## amorphous InGaZnO4 (cooled at 3 K/ps), In atom (neighbours O at 2.05, 2.09, 2.13 and 2.26 Å; nearest metal Ga at 3.19 Å; 2.76 Å from the defect) at an O vacancy (charge +2; the missing O was bonded to 1 In and 2 Ga; nearest metals Ga at 2.4 Å, Zn at 2.7 Å, Ga at 2.7 Å, In at 2.8 Å and Zn at 2.8 Å)
r2SCAN meta-GGA results
remark: such values missed their lab check, which had only other elements; a learned potential made the glass; the sign means little, as η is near 1
¹¹⁵In C_Q: 277 MHz
quadrupole asymmetry parameter η: 0.98